1. tetragonal HfCo2Si2(103) slab (I4/mmm, No. 139), non-spin-polarized: r2SCAN E_surf 2.1 J/m²